Calculated properties

DFT-HSE06 predicts that HfMnO4 in P21/c has a calculated band gap E_g of 2.36 eV. HSE06+D3(BJ) gives TiZrSe2Te2 in C2/m a formation energy of -1.16 eV atom⁻¹. PBEsol+DMFT predicts that tetragonal BaLaMn2S5 in P4/mmm, #123 has a long-time d-shell moment in the paramagnet (maximum over sites) of 3.862 μB and a max. instantaneous d moment of 3.987 μB. PBEsol+DMFT predicts that hexagonal BaNbAs2 in P63/mmc, #194 has a long-time d-shell moment in the paramagnet (maximum over sites) of 0.274 μB, a max. instantaneous d moment of 1.756 μB and a quasiparticle mass renormalisation of 1.170. HSEsol gives rhombohedral ordered In0.875Ga0.125P0.625Sb0.375 in R3m, #160 ((0001) in-plane biaxial strain of +1.5%, no out-of-plane cell relaxation) a strain energy E_s of 5.705 meV/atom and a mean biaxial stress (tension positive) of 2.131 GPa. DFT-PBEsol gives rhombohedral Mg3Ru2In2 in R-3m, #166 a volume per atom of 17.8 Å³ per atom. DFT-PBEsol predicts that CdCoO2 in P4/nmm (remark: not the ground state) has a total magnetic moment per atom of 0.76 μ_B/atom. HSE12 gives VAu5As in P4/mmm (on the lattice of VPd5As) (remark: doubtful: the cell isn't fully relaxed) a calculated band gap E_g of 0.00 eV. DFT (LDA) gives orthorhombic hafnium silicate (HfSiO4) in Cmmm, #65 ((010) in-plane biaxial strain of +2.4%, no out-of-plane cell relaxation) a harmonic average of the effective mass of holes over crystal directions of 1.616 m_e. HSEsol gives CdAlSbS in R3m a calculated lowest direct bandgap of 0.893 eV. DFT-PBEsol gives orthorhombic BaPd2Zn in Pmmn, #59 a lowest zone-centre optic mode frequency (negative when imaginary) of 50.93 cm^-1. DFT-HSE06 gives trigonal La3YLu2O9 in P3m1, #156 a calculated band gap E_g of 5.38 eV.